Q: What does RPBE on r²SCAN geometries give for Au dissolved in zirconium carbide (space group Fm-3m, No. 225) (rich limits set by the pure elements or spontaneous vacancies, ignoring other compounds) (remark: the same calculation in r2SCAN missed its lab check; this route is in doubt)?
A: The activation energy for Zr-vacancy-mediated diffusion at equilibrium under Zr-rich conditions, referenced to the most stable site is 11.34 eV and the equilibrium Ea for Zr-vacancy-assisted diffusion from the ground-state site, C-rich is 8.71 eV.